DFT results

According to RPBE on r2SCAN geometries, vacancy-assisted Cr migration in orthorhombic ZrSi2 [#63] (on Zr's site, paired with a Zr vacancy, axes c < a < b) (remark: not checked against measurements; may not be converged with the cell's size) has a solute–vacancy binding enthalpy at 0 K (positive when the pair is bound) of 0.14 eV.